Simulation summary

When Ir3CuAl4 in I4/mmm (I4/mmm ordered phase, 42% dissimilar pairs) is calculated with GGA-PBEsol (remark: doubtful), the relative energy vs. P4/mmm ordering is 6.888 meV per atom.